Computed values

Cu2CrSe4, Al substituting for Cu in a sheet, 1 in 8 | HISS (remark: doubtful) | VBM depth below vacuum: 6.06 eV
stannite Cu2HgGeTe4 (space group I-42m), (100) surface, 15.3 Å film | HSEsol+SOC | VBM depth below vacuum: 4.88 eV